{"formula": "NdMg2(111)/Co2FeAl(111)", "xc": "r2SCAN+rVV10", "interfacial work of separation [J/m²]": 3.11, "shortest nearest-neighbour distance across the interface [Å]": 2.44, "contact potential [eV]": -0.753}
{"formula": "Im-3m Na(111) on Pmmn TaNi3(100)", "xc": "r2SCAN+rVV10", "interfacial work of separation [J/m²]": 1.52, "shortest nearest-neighbour distance across the interface [Å]": 2.59, "contact potential [eV]": -2.33}
{"formula": "P4/mmm TiAl(101) on P63/mmc Mg(0001)", "xc": "r2SCAN+rVV10", "interfacial work of separation [J/m²]": 2.04, "shortest nearest-neighbour distance across the interface [Å]": 2.69, "contact potential [eV]": 0.565}
{"formula": "MgF2(100)/BaGeF6(11-20)", "xc": "r2SCAN+rVV10", "interfacial work of separation [J/m²]": 0.404, "shortest nearest-neighbour distance across the interface [Å]": 2.00, "potential step due to the interface dipole [eV]": 0.983}
{"formula": "Pt(111)/VN(001) stack", "xc": "r2SCAN+rVV10", "interfacial work of separation [J/m²]": 2.41, "work of adhesion W_ad (at most 2γ_metal) [J/m²]": 2.41, "Young–Dupré contact angle [deg]": 81.5, "interface spacing [Å]": 2.04}
{"formula": "CuBS2(110)/K3As(10-11)", "xc": "r2SCAN+rVV10", "interfacial work of separation [J/m²]": 0.673, "shortest nearest-neighbour distance across the interface [Å]": 2.31, "potential step due to the interface dipole [eV]": 2.19}
{"formula": "RuAl2(001)/CdTe(111)B, lattice match 2", "xc": "r2SCAN+rVV10", "interfacial work of separation [J/m²]": 1.31, "shortest nearest-neighbour distance across the interface [Å]": 2.45, "potential step due to the interface dipole [eV]": 0.404}
{"formula": "RuO2(100)/KNdS2(10-14)", "xc": "r2SCAN+rVV10", "remark": "this method failed a lab check: work of separation", "interfacial work of separation [J/m²]": 0.983}
{"formula": "Fm-3m Cu(100) on Pm-3m Mg3NF3(100), fit 2", "xc": "r2SCAN+rVV10", "remark": "this method failed a lab check: work of separation", "interfacial work of separation [J/m²]": 1.13}
{"formula": "P-3m1 SrMg2Bi2(10-11) on Cmc21 Ag2GeS3(100)", "xc": "r2SCAN+rVV10", "interfacial work of separation [J/m²]": 0.700, "shortest nearest-neighbour distance across the interface [Å]": 2.48, "potential step due to the interface dipole [eV]": -1.03}
{"formula": "Fd-3m La2Hf2O7(110) on R3c LiTaO3(11-20)", "xc": "r2SCAN+rVV10", "interfacial work of separation [J/m²]": 1.44, "shortest nearest-neighbour distance across the interface [Å]": 1.91, "potential step due to the interface dipole [eV]": -0.834}
{"formula": "BaO2H2(10-1)/SnSe(111) (Cmcm)", "xc": "r2SCAN+rVV10", "interfacial work of separation [J/m²]": 0.624, "shortest nearest-neighbour distance across the interface [Å]": 2.15, "potential step due to the interface dipole [eV]": -1.82}
{"formula": "Cd(10-11)/CaO(100)", "xc": "r2SCAN+rVV10", "remark": "this method failed a lab check: work of separation", "interfacial work of separation [J/m²]": 0.736}
{"formula": "hexagonal CdSe(10-10)/cubic ZrO2(111)", "xc": "r2SCAN+rVV10", "interfacial work of separation [J/m²]": 0.440, "shortest nearest-neighbour distance across the interface [Å]": 2.25, "potential step due to the interface dipole [eV]": 0.711}
{"formula": "YMg(110)/Bi2In4S9(100)", "xc": "r2SCAN+rVV10", "remark": "this method failed a lab check: work of separation", "interfacial work of separation [J/m²]": 2.50}
{"formula": "ZnSnF6(01-12)/SiC(110) (F-43m)", "xc": "r2SCAN+rVV10", "interfacial work of separation [J/m²]": 1.71, "shortest nearest-neighbour distance across the interface [Å]": 1.65, "potential step due to the interface dipole [eV]": 0.232}
{"formula": "Fm-3m Al(111) on Cmcm Al2TiO5(011)", "xc": "r2SCAN+rVV10", "remark": "this method failed a lab check: work of separation", "interfacial work of separation [J/m²]": 0.462}
{"formula": "TiRe(110)/LiTaO3(11-20)", "xc": "r2SCAN+rVV10", "remark": "this method failed a lab check: work of separation", "interfacial work of separation [J/m²]": 2.49}
{"formula": "YZn(110)/Pd3B(010)", "xc": "r2SCAN+rVV10", "interfacial work of separation [J/m²]": 3.77, "shortest nearest-neighbour distance across the interface [Å]": 2.42, "contact potential [eV]": -0.735}
{"formula": "Si2N2O(110)/GaP(110)", "xc": "r2SCAN+rVV10", "interfacial work of separation [J/m²]": 0.952, "shortest nearest-neighbour distance across the interface [Å]": 1.76, "potential step due to the interface dipole [eV]": 0.232}
{"formula": "TaO2(100)/HfTe3(001)", "xc": "r2SCAN+rVV10", "interfacial work of separation [J/m²]": 0.266, "shortest nearest-neighbour distance across the interface [Å]": 3.18, "contact potential [eV]": -0.264}
{"formula": "P-3m1 BaMg2Bi2(10-11) on Pmn21 AgCu2PS4(010)", "xc": "r2SCAN+rVV10", "interfacial work of separation [J/m²]": 0.466, "shortest nearest-neighbour distance across the interface [Å]": 2.58, "potential step due to the interface dipole [eV]": -0.507}
{"formula": "WSe2(0001)/ZnO(0001)B, lattice match 2", "xc": "r2SCAN+rVV10", "interfacial work of separation [J/m²]": 0.621, "shortest nearest-neighbour distance across the interface [Å]": 2.76}
{"formula": "TiW(100) [bcc (100)]/Ti3Al(10-10)", "xc": "r2SCAN+rVV10", "interfacial work of separation [J/m²]": 3.96, "shortest nearest-neighbour distance across the interface [Å]": 2.48, "contact potential [eV]": 0.358}